{"compound": "CdHgS2", "space_group": "Pmc21", "method": "r2SCAN", "V/N [Å³ per atom]": 26}
{"compound": "C4H9PO4S", "space_group": "Pc", "method": "rVV10", "remark": "doubtful: the cell isn't fully relaxed", "V/N [Å³ per atom]": 11}
{"compound": "BaPbAg2Te2F2", "space_group": "P4mm", "method": "PBEsol", "V/N [Å³ per atom]": 23}
{"compound": "Nb2IrAl5 intermetallic", "space_group": "C2/m", "method": "r2SCAN", "V/N [Å³ per atom]": 16}